Calculated properties

SnGeSi2O8 (space group C2), +2.4% biaxial strain in the (100) plane, other dimensions held by HSE06@PBE => computed bandgap energy 5.1 eV
tetragonal ordered MnGa0.5Al0.5Ge (space group P4mm), -2.4% isotropic strain within the (110) plane by r²SCAN => computed bandgap energy 0.0 eV